rev-vdW-DF2 + harmonic transition-state theory gives O penetration into Pd(111) (the most weakly bound atom of an adsorbed layer of 5.0 O atoms/nm² (3 per cell), with the others left on the surface, from its most stable site on the surface to that up to 2.15 Å deep) (remark: not checked against measurements) a log10 of the rate constant in s⁻¹ (200 °C) of -0.2, a log10 of the rate constant in s⁻¹ (300 °C) of 2.0 and a log10 of the rate constant in s⁻¹ (400 °C) of 3.6. hybrid DFT (HSE06) predicts that Hg on Si's site in alpha-quartz SiO2 (P3221) (charge +1, spin 3/2, about C1 symmetry, nucleus: Si with 4 O at 1.59 to 1.67 Å, 1.67 Å from the atom with the most spin) (remark: a lower, rearranged state exists; the ground state is unsure; the isotropic part lacks core polarization) has an isotropic ²⁹Si hyperfine coupling a of 13.2 MHz and an axial ²⁹Si hyperfine coupling b (A∥ = a + 2b) of -0.36 MHz.